First-principles data

Calculations on Ag1 Ba1 Sn2 Zn1 [I-4m2] with r2SCAN yield an enthalpy of formation of -0.4 eV per atom.
Calculations on La2 N1 O1 [P-3m1] with r2SCAN yield an enthalpy of formation of -2.3 eV per atom.
Calculations on ZrMnSi [P-62m] with r2SCAN yield an enthalpy of formation of -0.8 eV per atom.
Calculations on TiW5 [Cmmm] with r2SCAN yield an enthalpy of formation of -0.1 eV per atom.
With r2SCAN, we obtain for As1 Au1 Sb2 [Pmm2] an enthalpy of formation of 0.0 eV per atom.
Measurements on In1 P1 (F-43m) find a formation enthalpy of -22 kcal/mol. Calculations on In1 P1 [P42/mnm] with r²SCAN+rVV10 yield an enthalpy of formation of -0.3 eV per atom.
Calculations on H6 Li2 Mn1 Na1 [R3] with r2SCAN yield an enthalpy of formation of -0.2 eV per atom.
Calculations on Br9 Ce1 Cs3 Na2 [P-3m1] with r²SCAN+rVV10 yield an enthalpy of formation of -1.9 eV per atom.